transition-state theory on optB88-vdW//r²SCAN+rVV10 gives bis(ethylcyclopentadienyl)ruthenium adsorbed on a full inhibitor layer of (dimethylamino)dimethyl(octyl)silane (bound by SiMe2(nOct)(NMe2) → SiC12H28N* + ½ H2; 1.9 per nm²), less one molecule per cell, on clean ruthenium (0001) surface (1.57 nm² cell) (remark: not checked against measurements; the reference layer relaxed to a lower form; with estimated vibrations) an Ea(molecular desorption, 250 °C) in the Arrhenius rate law of 1.28 eV, a lg(k_des/s⁻¹), molecular desorption, T = 150 °C of 3.0, a lg(k_des/s⁻¹), molecular desorption, T = 250 °C of 5.9 and a lg(k_des/s⁻¹), molecular desorption, T = 350 °C of 7.9. transition-state theory on optB88-vdW//r²SCAN+rVV10 gives the reaction RuEt(CO)2* + H2 → RuH(CO)2* + C2H6 on wurtzite CoO(0001) with 5.7 bridging OH per nm² (a model of cobalt's native oxide), carrying the product of O-H* + RuCpEt(CO)2 → O-RuEt(CO)2* + CpH (1.40 nm² cell, gas at 10 Pa) (remark: not checked against measurements; this method nearly closes the oxide's gap) a −kB d ln k_des/d(1/T) of the gaseous product at 250 °C of 0.23 eV and a log10 of the desorption rate constant of the gaseous product in s⁻¹ at 250 °C of 11.6. HSE06-D3(BJ)//r²SCAN+rVV10 predicts that the reaction [C9H21NO3Si]H* + Hf(NMe2)4 → [C9H21NO3Si]Hf(NMe2)3* + HNMe2 (Hf(NMe2)4 = tetrakis(dimethylamido)hafnium) at a full inhibitor layer of (3-aminopropyl)triethoxysilane (bound by APTES → SiC9H22NO3* + H*; 1.7 per nm²), less one molecule per cell, on NH2/NH-terminated amorphous Si3N4 (4.3 NH2/nm², 4.3 NH/nm²) (1.16 nm² cell) (remark: not checked against measurements; its edge-sharing tetrahedra may be unusually reactive; one patch of a glass that a learned potential made; the slab has a lower form) has an energy of the transition state with respect to the separated reactants of 0.60 eV, a reaction barrier from the adsorbed state of 1.62 eV, a reaction energy from the separated reactants to the adsorbed products of -0.06 eV and a reaction energy from the separated reactants to the separated products of -0.41 eV. transition-state theory on r²SCAN+rVV10 predicts that the reaction MoO2Cl2 → MoO2Cl(H)* + Cl* (addition of the surface's O-H to its oxo ligand, with what it took from the surface in brackets, in which further bonds part too) on aminated m-HfO2(001) with 3.8 bridging NH2/nm² and 3.8 bridging OH/nm² (1.06 nm² cell, gas at 10 Pa) (remark: this method missed its lab check on sticking probabilities; a lower path may exist; the saddle may be that of another motion; the slab has a lower form; with estimated vibrations) has a log₁₀ of the Arrhenius prefactor for the surface reaction starting from the adsorbed state, in s⁻¹, at 250 °C of 13.1 and a log10 of the first-order rate constant for reaction of the adsorbed species, in s⁻¹, at 250 °C of 1.2. optB88-vdW//r²SCAN+rVV10 gives H2 adsorbed on a full inhibitor layer of CF3COOH (bound by CF3COOH → C2O2F3* + ½ H2; 5.6 per nm²) on bare TiN(100) (1.78 nm² cell) (remark: r2SCAN+rVV10 missed its lab check on layers' densities and losses) an adsorption energy of the intact molecule, negative when bound of -0.06 eV. transition-state theory on rev-vdW-DF2//r²SCAN+rVV10 predicts that the reaction C8H18O3P* + H2 → OctPO3H2 + H* at a full inhibitor layer of octylphosphonic acid (bound by OctPO3H2 → PC8H18O3* + ½ H2; 5.9 per nm²) on clean molybdenum (110) surface (1.54 nm² cell, gas at 10 Pa) (remark: r2SCAN+rVV10 missed its lab check on layers' densities and losses) has a base-10 logarithm of the reactive sticking coefficient, 250 °C of -14.4. transition-state theory on r²SCAN+rVV10 predicts that the reaction Hf(NMe2)4 → Hf(NMe2)3* + NMe2* (Hf(NMe2)4 = tetrakis(dimethylamido)hafnium) at a full inhibitor layer of 1-octanethiol (bound by OctSH → C8H17S* + ½ H2; 6.1 per nm²), less one molecule per cell, on clean tungsten (110) surface (1.48 nm² cell, gas at 10 Pa) (remark: not checked against measurements; from a constrained structure, not a true saddle; the inhibitors move aside, over an unknown barrier; with estimated vibrations) has a log₁₀ of the Arrhenius prefactor for the surface reaction starting from the adsorbed state, in s⁻¹, at 250 °C of 8.2 and a log10 of the first-order rate constant for reaction of the adsorbed species, in s⁻¹, at 250 °C of -57.0. transition-state theory on r²SCAN+rVV10 gives the reaction MoOCl4 → MoCl4* + O* on Si0.5Ge0.5(100)-(2×1), with one H on each dimer atom (1.22 nm² cell, gas at 10 Pa) (remark: this method missed its lab check on sticking probabilities; a higher saddle may lie on the way; an electron probably moves on adsorption; one random arrangement of the alloy; other bonds change too; with estimated vibrations) an Arrhenius activation energy of the reaction from the adsorbed state at 250 °C of 0.89 eV, a log₁₀ of the Arrhenius prefactor for the surface reaction starting from the adsorbed state, in s⁻¹, at 250 °C of 13.4, a log10 of the first-order rate constant for reaction of the adsorbed species, in s⁻¹, at 250 °C of 4.7 and a log10 of forward reaction events per site per second at 250 °C, disregarding the reverse reaction of -0.3. transition-state theory on optB88-vdW//r²SCAN+rVV10 gives the reaction C6H6O3P* + H* → PhPO3H2 at a full inhibitor layer of phenylphosphonic acid (bound by PhPO3H2 + OH* → PC6H6O3* + H2O; 3.4 per nm²) on amorphous SiO2 with 4.1 OH per nm² (1.45 nm² cell) (remark: r2SCAN+rVV10 missed its lab check on layers' densities and losses; one patch of a glass that a learned potential made; the saddle may be that of another motion; the slab has a lower form) an Arrhenius activation energy of the forward reaction at 250 °C of 2.31 eV, a log10 of the first-order rate constant of the forward reaction in s⁻¹ at 250 °C of -7.4 and a common logarithm of the rate coefficient for the reverse process (per second) at 250 °C of 10.7. transition-state theory on rev-vdW-DF2//r²SCAN+rVV10 predicts that the reaction [C4H9O3P]H* + MoCl5 → [C4H9O3P]MoCl4* + HCl at a full inhibitor layer of butylphosphonic acid (bound by BuPO3H2 → PC4H10O3* + ½ H2; 5.2 per nm²) on bare cubic-phase TaN(100) with a distortion (1.54 nm² cell, gas at 10 Pa) (remark: not checked against measurements; each molecule is taken to wait as the bound ion; its electronic state is in doubt; the adsorbed precursor is ionized, so this holds only at about one per cell; the ideal slab's distortion is peculiar to this cell; with estimated vibrations) has a log10 of the net turnover frequency in s⁻¹ at 250 °C, neglecting competing reactions of -18.3, a log10 of the net turnover frequency in s⁻¹ at 400 °C, neglecting competing reactions of -13.9 and a log10 of the net turnover frequency in s⁻¹ at 550 °C, neglecting competing reactions of -11.8. ωB97M-V//r²SCAN+rVV10 gives the reaction [C2H3O2]* + MoO2Cl2 → Cl* + [C2H3O2]MoO2Cl* at a full inhibitor layer of acetic acid (bound by AcOH + OH* → C2H3O2* + H2O; 4.1 per nm²), less one molecule per cell, on amorphous MoO3 with 4.1 OH per nm² (a model of molybdenum's native oxide) (1.46 nm² cell) (remark: not checked against measurements; a structure isn't fully relaxed; from a constrained structure, not a true saddle; one patch of a glass that a learned potential made; the reference layer relaxed to a lower form) an energy of the transition state with respect to the separated reactants of -0.11 eV and a reaction barrier from the adsorbed state of 0.54 eV. transition-state theory on rev-vdW-DF2//r²SCAN+rVV10 predicts that bis(cyclopentadienyl)ruthenium adsorbed on clean cobalt (0001) surface (0.84 nm² cell) (remark: this method missed its lab check on desorption; crowded by its periodic images; the adsorbed molecule has a nearly broken bond) has an Ea(molecular desorption, 250 °C) in the Arrhenius rate law of 1.29 eV, a lg(k_des/s⁻¹), molecular desorption, T = 150 °C of 0.6, a lg(k_des/s⁻¹), molecular desorption, T = 250 °C of 3.6, a lg(k_des/s⁻¹), molecular desorption, T = 350 °C of 5.6 and a lg(k_des/s⁻¹), molecular desorption, T = 450 °C of 7.0. transition-state theory on optB88-vdW//r²SCAN+rVV10 predicts that the reaction RuH(dmpd)* + H2 → RuH2* + Hdmpd on Si(100)-(2×1), with one H on each dimer atom, carrying the product of Si-H* + Ru(dmpd)2 → Si-Ru(dmpd)* + Hdmpd (with further changes of bonds) (1.18 nm² cell, gas at 10 Pa) (remark: not checked against measurements; other bonds change too; the precursor's own reaction is doubtful) has a −kB d ln k_des/d(1/T) of the gaseous product at 250 °C of 1.70 eV and a log10 of the desorption rate constant of the gaseous product in s⁻¹ at 250 °C of 3.5. rev-vdW-DF2//r²SCAN+rVV10 predicts that the reaction Co(C5H5)* + H2 → CoH(C5H5)* + H* (with that H on an atom that held the fragment) on Cu2O(100) with 5.6 bridging OH per nm² (a model of copper's native oxide), carrying the product of O-H* + CoCp2 → O-Co(C5H5)* + CpH (1.43 nm² cell) (remark: not checked against measurements; a spin crossing wasn't calculated; the precursor's own reaction is doubtful) has an energy of the transition state with respect to the separated reactants of 0.38 eV. r²SCAN+rVV10 gives the reaction Hf(NEtMe)4 → Hf(NEtMe)3* + NEtMe* (Hf(NEtMe)4 = tetrakis(ethylmethylamido)hafnium) on amorphous Al2O3 with 7.2 F per nm² (2.22 nm² cell) (remark: one patch of a glass that a learned potential made; the slab has a lower form) a Bader charge on the reacting Al atom in the transition state of 2.55 e, a Bader charge on the reacting O atom in the transition state of -1.59 e, a Bader charge on the reacting Hf atom in the transition state of 2.53 e and a Bader charge on the reacting N atom in the transition state of -1.46 e. transition-state theory on r²SCAN+rVV10 gives the reaction SiMe2Cl2 → C2H5Cl2Si* + H* (by C-H scission; SiMe2Cl2 = dichlorodimethylsilane) on clean copper (111) surface (0.88 nm² cell, gas at 10 Pa) (remark: this method missed its lab check on sticking probabilities; with estimated vibrations) a log₁₀ of the Arrhenius prefactor for the surface reaction starting from the adsorbed state, in s⁻¹, at 250 °C of 12.4 and a log10 of the first-order rate constant for reaction of the adsorbed species, in s⁻¹, at 250 °C of 0.1. r²SCAN+rVV10 predicts that the reaction Hf(NEtMe)4 → C12H31HfN4* + H* (by C-H scission; Hf(NEtMe)4 = tetrakis(ethylmethylamido)hafnium) on pristine (110) surface of NiAl (0.92 nm² cell) (remark: crowded by its periodic images) has a dTS(C–H) of the bond cleaved in the reaction of 1.67 Å, a lower bound on the imaginary frequency of the transition state of 325 cm⁻¹ and a ZPE contribution to the energy of the transition state measured from the separated reactants of -0.09 eV. transition-state theory on ωB97M-V//r²SCAN+rVV10 gives the reaction HfCl4 → HfCl3* + Cl* at a full inhibitor layer of (dimethylamino)trimethylsilane (bound by SiMe3(NMe2) + H* → SiC3H9* + C2H7N; 2.8 per nm²) on hydroxylated wurtzite ZnO(0001) (5.6 bridging OH/nm²) (1.44 nm² cell, gas at 10 Pa) (remark: not checked against measurements; a product has no bond to the surface, and might desorb; a surface atom is drawn up, over an unknown barrier; the polar slab has an unscreened field; the product can fall back, so it assumes a further step that takes 1 s; with estimated vibrations) a log10 of the net turnover frequency in s⁻¹ at 150 °C, neglecting competing reactions of -8.2, a log10 of the net turnover frequency in s⁻¹ at 250 °C, neglecting competing reactions of -7.2 and a log10 of the net turnover frequency in s⁻¹ at 350 °C, neglecting competing reactions of -7.9. transition-state theory on HSE06-D3(BJ)//r²SCAN+rVV10 predicts that the reaction MoOF3* + H2 → MoHOF2* + HF on a-Ta2O5 (4.7 OH/nm²) bearing O-MoOF3* from O-H* + MoOF4 → O-MoOF3* + HF (1.27 nm² cell, gas at 10 Pa) (remark: not checked against measurements; an unconfirmed saddle; one patch of a glass that a learned potential made; the precursor's own reaction is doubtful; the slab has a lower form; with estimated vibrations) has an Arrhenius activation energy of the reaction from the adsorbed state at 250 °C of 1.27 eV, a log10 of the first-order rate constant for reaction of the adsorbed species, in s⁻¹, at 250 °C of -1.1 and a base-10 logarithm of the reactive sticking coefficient, 250 °C of -13.6. transition-state theory on r²SCAN+rVV10 gives the reaction [C4H9S]* + Hf(NMe2)4 → NMe2* + [C4H9S]Hf(NMe2)3 (Hf(NMe2)4 = tetrakis(dimethylamido)hafnium) at a full inhibitor layer of butanethiol (bound by BuSH → C4H9S* + ½ H2; 7.0 per nm²) on clean rhodium (111) surface (0.99 nm² cell, gas at 10 Pa) (remark: not checked against measurements; a surface atom is drawn up, over an unknown barrier; an inhibitor lifts off the surface, over an unknown barrier; from a constrained structure, not a true saddle; r2SCAN+rVV10's magnetism here may be an artefact; with estimated vibrations) an Arrhenius activation energy of the reaction from the adsorbed state at 250 °C of 3.70 eV, a log₁₀ of the Arrhenius prefactor for the surface reaction starting from the adsorbed state, in s⁻¹, at 250 °C of 8.5, a log10 of the first-order rate constant for reaction of the adsorbed species, in s⁻¹, at 250 °C of -27.2 and a base-10 logarithm of the reactive sticking coefficient, 250 °C of -42.2. r²SCAN+rVV10 predicts that the reaction O-H* + MoO2Br2 → O-MoOBr2(OH)* on disordered RuO2 adlayer on Ru(0001) with surface OH coverage of 3.8 per nm² (model of native RuOx on Ru) (1.57 nm² cell) (remark: this method missed its lab check on barriers; a structure isn't fully relaxed; includes a change of the surface's moments; one patch of a glass that a learned potential made; other bonds change too; the adsorbed molecule has a nearly broken bond) has a reaction barrier from the adsorbed state of 1.37 eV.